DFT results

Formula, Symmetry, Case, Method, Remark, Result
zinc-blende SiGe, F-43m, "interstitial H, an ordered alloy, charge +1, C3v symmetry", r²SCAN, -, "H–Si bond length at the defect (64-site supercell, single k-point) 1.557 angstrom; total spin magnetic moment 0 Bohr magnetons"
an isolated pair of neutral Ge and Sn atoms, -, "lowest electronic state found, relative to the separate atoms", scalar-relativistic r2SCAN, not checked against measurements, pair interaction energy at an interatomic distance of 0.3 Å 9712.0 eV; pair interaction energy at an interatomic distance of 0.35 Å 6535.2 eV; pair interaction energy at an interatomic distance of 0.4 Å 4612.6 eV; pair interaction energy at an interatomic distance of 0.45 Å 3270.3 eV; pair interaction energy at an interatomic distance of 0.5 Å 2331.3 eV; pair interaction energy at an interatomic distance of 0.6 Å 1282.7 eV
"hydroxylated α-Al2O3(0001), with 15.3 bridging OH per nm²", -, "band of the bend of OH bonded to two Al (the 2nd highest in wavenumber of 3 such; 2 modes per cell) at the reacting site before the step O-H* + SiMe3(NMe2) → O-SiMe3* + HNMe2, 1.4 nm² cell", r2SCAN+rVV10, "such values missed their lab check in r2SCAN+rVV10; less sure, as it couples to atoms that were held", harmonic frequency ω of the band's lowest-frequency mode 806 cm⁻¹; highest harmonic frequency in the band 817 cm⁻¹
free-standing wurtzite (P6_3mc) GaN(10-10) slab with 6 cation layers, -, "2×1 cell, with 1 NH3 taken up on each face per 33 Å² cell", r2SCAN on r2SCAN+rVV10 geometries, not checked against measurements; sensitive to the arrangement of H, absolute difference in E_vac between the top and bottom surfaces 0.00 eV
gaseous InMe2(SiCl3), -, name: dimethyl(trichlorosilyl)indium, binary-encounter-Bethe (BEB) theory on Hartree-Fock orbitals with an ωB97M-V threshold, not checked against measurements, maximum total electron-impact ionization cross section 21.5 Å²; electron energy at the peak of the ionisation cross section 72 eV
"1.5×10²¹ cm⁻³ Sn-doped Si3Ge (P-4m2 host, Ge-site dopant fraction 12.5%)", -, "ordered alloy, periodic array of neutral dopants, at the undoped r2SCAN lattice, no spin-orbit coupling", r²SCAN, the same calculation in HSE06 missed its lab check, calculated ΔE_g on doping (host-like band edges) -0.071 eV
Al_Mo defect 4.6 Å beneath the Si-terminated hexagonal MoSi2(10-11) surface, -, -, rev-vdW-DF2, -, Al z-coordinate relative to the top atoms of the clean slab (positive towards vacuum) -4.51 angstrom; off-center displacement of Al 0.05 angstrom; closest aluminum–silicon contact distance 2.57 angstrom; closest aluminum–molybdenum contact distance 3.11 angstrom; net Bader charge of Al 1.75 e; maximum atomic displacement d_max in the host 0.11 angstrom
the gas-phase ion-pair formation e⁻ + Ru(CO)3(thf) → Ru(CO)2(thf)⁻ + CO⁺ + e⁻, -, thf: tetrahydrofuran, r2SCAN-D4//ωB97X-D3(BJ), not checked against measurements, thermodynamic threshold energy at 0 K 14.93 eV
H2 adsorbed on Ru(0001) precovered with 6.9 CH3 per nm², -, 1.02 nm² cell, rev-vdW-DF2, -, Bader charge on the adsorbate (net) -0.08 e; adsorption-induced work function change 0.10 eV; ω_max of the adsorbate (harmonic) 2242 cm⁻¹
Ir, Fm-3m, H trapped at a vacancy, RPBE on rescaled r2SCAN geometries, not checked against measurements, log₁₀ c_v for 50% H trapping at 100 °C (c_v in vacancies per host atom) -11.4; log₁₀ c_v for 50% H trapping at 400 °C (c_v in vacancies per host atom) -6.4; log₁₀ c_v for 50% H trapping at 800 °C (c_v in vacancies per host atom) -4.1
cleavage of the Si–H bond in the SiH(GeH3)F–H cluster model of SiGe by OH⁻ in aqueous solution, -, "3 further explicit waters, etchant at 1 mol/L, associative path", DLPNO-CCSD(T)/CBS//B3LYP-D4 plus ωB97M-V/SMD solvation, "this method missed its lab check; rough, as its top isn't a saddle", activation free energy at 25 °C (largest rise from the reactants or any earlier minimum) 57.0 kJ mol⁻¹; base-10 logarithm of the per-bond Eyring rate in s⁻¹ at 25 °C and an etchant concentration of 1 mol L⁻¹ 2.8
"cubic SiC (3C, F-43m) doped with 7.6×10²⁰ cm⁻³ P (1.56% of the Si sites)", -, "periodic array of neutral dopants, at the undoped r2SCAN lattice, no spin-orbit coupling", HSE06 on r2SCAN geometries, this method missed its lab check, "rigid-band electron optical effective mass of the undoped host at equal carrier density 0.335 m₀; unscreened plasma frequency ħω_p (rigid-band model of the undoped host, same electron density) 1.76 eV"
rock salt Ga0.75Sc0.25N with compensating vacancies on 4.17% of the cation sites and compensating vacancies on 4.17% of the N sites, -, "stress-free, one quasi-random Ga34Sc12N46 cell", r2SCAN+rVV10, -, a-axis lattice parameter 4.323 angstrom
"Si(100)-(2×1), with one H on each dimer atom versus amorphous Si3N4 with 4.3 NH2 and 4.3 NH per nm²", -, "initial uptake of Si2Cl6 with no inhibitor, precursor at 10 Pa", transition-state theory on ωB97M-V//r2SCAN+rVV10 (no better than guessing on published processes), "r2SCAN+rVV10 missed its lab check on sticking probabilities; first steps on ideal surfaces, not a film's selectivity; one patch of a glass that a learned potential made; the limits are for a further step that takes 1 s or no time; the slab has a lower form; this approach missed its lab check on selectivity", lower bound on log10 of the uptake rate on hydrogen-terminated silicon relative to Si3N4 at 250 °C -17.5; lower bound on log10 of the uptake rate on hydrogen-terminated silicon relative to Si3N4 at 400 °C -13.2; lower bound on log10 of the uptake rate on hydrogen-terminated silicon relative to Si3N4 at 550 °C -10.5; upper bound of log₁₀ of the uptake rate on hydrogen-terminated silicon relative to Si3N4 at 250 °C -14.2; upper bound of log₁₀ of the uptake rate on hydrogen-terminated silicon relative to Si3N4 at 400 °C -10.6; upper bound of log₁₀ of the uptake rate on hydrogen-terminated silicon relative to Si3N4 at 550 °C -8.4
vacuum-separated Hf0.5Zr0.5O2 (101) slab containing 4 cation planes and constructed from the non-centrosymmetric orthorhombic structure (space group Pca2_1), -, "polar axis c, Hf and Zr in alternate planes, with 1 × (OH⁻ added on the positive face and H⁺ added on the negative face) per 37 Å² cell", r2SCAN+rVV10, not checked against measurements, interlayer separation Δz between cation planes 1 and 2 (plane 1 at the positive polar surface) 1.596 angstrom; interlayer separation Δz between cation planes 2 and 3 (plane 1 at the positive polar surface) 1.976 angstrom; interlayer separation Δz between cation planes 3 and 4 (plane 1 at the positive polar surface) 1.563 angstrom
dissociative ionization of gaseous Fe(CO)3(NH3) to Fe(CO)2(NH3)⁺ + CO + 2e⁻ by electron impact, -, -, B2GP-PLYP-D3(BJ)//ωB97X-D3(BJ), not checked against measurements; spin-contaminated, thermodynamic threshold energy at 0 K 7.42 eV